Computed values

Calculations on pyrochlore Pb₂Ta₂O₇ with r²SCAN yield a heat of formation of -2.46 eV per atom.